Ga2AlAs3 (P31m) | DFT (PBEsol) | orientationally averaged effective hole mass (harmonic average): 0.141 m_0 | Hill shear modulus: 40.89 GPa | Young's modulus (Voigt–Reuss–Hill average): 102.8 GPa | elastic stiffness c11: 130.5 GPa | elastic stiffness c12: 46.71 GPa